With HISS, we obtain for amorphous InGaZnO4 containing an H_i defect (mean over samples, Fermi level at the conduction band minimum, against ½H2) (remark: a learned potential made the glass; the activation energy is too high, to judge by measurements) an E_f + Em (lowest formation energy, long-range migration barrier), q = +1 of 0.72 eV.

With HSE06 (relaxed in HSE06), we obtain for V_O in amorphous In-Ga-O (In:Ga = 1:2 at. ratio) (180-atom sample no. 8, Fermi level at the conduction band minimum, against ½O2) (remark: a learned potential made the glass; not checked against measurements; corrected for the glass's own relaxation; a lower path may be missing) an E_f + Em (lowest formation energy, long-range migration barrier), q = +2 of 4.16 eV.